Computed values

crystal; space group; functional; result
CsCl-type GdCu; -; r2SCAN; "stiffness coefficient c11 117 GPa; stiffness coefficient c12 48.6 GPa; stiffness coefficient c44 35.5 GPa"
C₁₅H₁₇F₂NO; P-1; r2SCAN+rVV10; "zz component of the O electric-field-gradient tensor in its principal axis system -19.3 ×10²¹ V/m²; EFG asymmetry parameter η at the O site 0.68; magnitude of CQ(O) 11.9 MHz; frequency of the uppermost O NQR line 3.33 MHz; zz component of the N electric-field-gradient tensor in its principal axis system -11.9 ×10²¹ V/m²; EFG asymmetry parameter η at the N site 0.04"